Crystal & Symmetry & Case & Theory & Result & experimental value \\
\hline
monoclinic CoGe & - & (100) facet, 5.7 Å film & DFT (PBEsol) & density of states within about 0.2 eV of the Fermi level 0.843 states/eV per atom & - \\
ferroelectric TaLiO₃ & - & (112̄0) facet, 7.7 Å film & HSE06@PBE & calculated smallest direct gap 4.949 eV & bulk TaLiO3 (R3c): smallest direct gap 4.9 eV (298 K) \\
rocksalt TiN & No. 225 & (001) facet, 6.4 Å film & DFT (PBE) & work function 2.88 eV & TiN (Fm-3m): work function 3.74 eV (approximate value) \\
Ti₂ZrPb₃O₉ & No. 35 & - & DFT (PBE) & lattice constant a 5.568 Å; lattice constant b 16.71 Å; lattice constant c 4.615 Å & - \\